Calculated properties

BaMg3Ga2 [Immm] / DFT-r2SCAN / interband contribution to ε_2 at 0.5 eV 24 / interband contribution to ε_2 at 0.75 eV 19 / interband contribution to ε_2 at 1 eV 22 / interband contribution to ε_2 at 1.25 eV 24 / interband contribution to ε_2 at 1.5 eV 31 / interband contribution to ε_2 at 2 eV 32
BaNiSi [P213] / DFT-r2SCAN / interband contribution to ε_2 at 0.5 eV 20 / interband contribution to ε_2 at 0.75 eV 24 / interband contribution to ε_2 at 1 eV 25 / interband contribution to ε_2 at 1.25 eV 25 / interband contribution to ε_2 at 1.5 eV 15 / interband contribution to ε_2 at 2 eV 25
YAlSn [Cmcm] / DFT-r2SCAN / interband contribution to ε_2 at 0.5 eV 26 / interband contribution to ε_2 at 0.75 eV 37 / interband contribution to ε_2 at 1 eV 28 / interband contribution to ε_2 at 1.25 eV 25 / interband contribution to ε_2 at 1.5 eV 27 / interband contribution to ε_2 at 2 eV 24
Mg5Ag3 [I4/mmm] / DFT-r2SCAN / interband contribution to ε_2 at 0.5 eV 49 / interband contribution to ε_2 at 0.75 eV 18 / interband contribution to ε_2 at 1 eV 11 / interband contribution to ε_2 at 1.25 eV 11 / interband contribution to ε_2 at 1.5 eV 28 / interband contribution to ε_2 at 2 eV 23